Calculated properties

| Formula | Space group | Case | Theory | Result |
|---|---|---|---|---|
| Au2KPSe4 | I222 | - | HSE06 hybrid DFT | strong optical absorption onset E_onset at 10 μm⁻¹ 3.031 eV; optical reflectivity at a wavelength of 589 nm 21.48 %; refractive index at a wavelength of 589 nm 2.727; Im(ñ) at 589 nm 0.035; refractive index at a wavelength of 193 nm 1.956; Im(ñ) at 193 nm 1.316 |
| ordered CdTe0.25Se0.75 | P-43m | - | HSE06@PBE | calculated electronic band gap 1.2 eV |
| Ga6Ta10C | P-31m | substitutional lead impurity at the gallium site, 1 in 12 | r2SCAN meta-GGA | a 7.740 Å; lattice constant c 5.269 Å; average nearest-neighbor distance at the 12-coordinate dopant site 2.935 Å; per-atom volume change ΔV/V_0 1.713 % |
| Rh5Co3Cr | Imm2 | - | r2SCAN meta-GGA | mean interatomic distance between cobalt and its 12 nearest neighbouring atoms 2.636 Å |